Simulation summary

PBE predicts that the (11-20) face of rhombohedral ordered Cd0.5Zn0.5S [R3m] (thickness t = 4.0 Å) has a surface energy per unit area of 0.26 J m-2.
Stillinger-Weber (force field) predicts that the (110) face of zinc-blende ZnS (thickness t = 15.4 Å) has a surface energy per unit area of 1.19 J m-2.
MEAM (force field) predicts that the (0001) surface of MnCo2 [P-3m1] (17.6 Å film) has a surface energy per unit area of 1.79 J m-2.
r2SCAN gives the (100) surface of Si3C2Ge [I-4m2] (4.9 Å film) (remark: doubtful: it includes the strain energy of another functional's geometry) a surface energy per unit area of 1.57 J m-2.
PET-OMat-S (machine-learned potential) gives the (110) face of tetragonal ordered Sn0.5Ge0.5Sb [I-42d] (thickness t = 5.7 Å) a surface energy per unit area of 0.09 J m-2.
PBE predicts that the (010) surface of SnPb2SiCGe3 [Amm2] (12.4 Å film) (remark: doubtful: it includes the strain energy of another functional's geometry) has a surface energy per unit area of 0.71 J m-2.
revPBE gives the (11-20) face of rhombohedral InAlPAs [R3m] (thickness t = 10.3 Å) (remark: doubtful: it includes the strain energy of another functional's geometry) a surface energy per unit area of 0.45 J m-2.
PBE gives the (100) face of tetragonal ZrSiS [P4/nmm] (thickness t = 5.3 Å) a surface energy per unit area of 1.72 J m-2.
LDA predicts that the (11-20) surface of ScInAl2N4 [P3m1] (8.3 Å film) (remark: doubtful: it includes the strain energy of another functional's geometry) has a surface energy per unit area of 1.69 J m-2.
PBE predicts that the (11-20) face of trigonal ordered Mg0.5Zn0.5Se [P3m1] (thickness t = 10.4 Å) has a surface energy per unit area of 0.34 J m-2.
LAK gives the (111) face of antifluorite Na2S (thickness t = 3.8 Å) (remark: doubtful: it includes the strain energy of another functional's geometry) a surface energy per unit area of 0.34 J m-2.
PET-OMat-S (machine-learned potential) gives the (11-20) face of rhombohedral CaHfNP [R3m] (thickness t = 5.3 Å) a surface energy per unit area of 1.04 J m-2.